atomic I adsorbed on Ru/Si-terminated CsCl-type RuSi(110) precovered with 16.5 Ru per nm², periodic surface cell of 0.97 square nanometres; rev-vdW-DF2 (remark: the program warned about an electronic state); nearest-neighbour I_ads–Ru_surf distance: 2.65 angstrom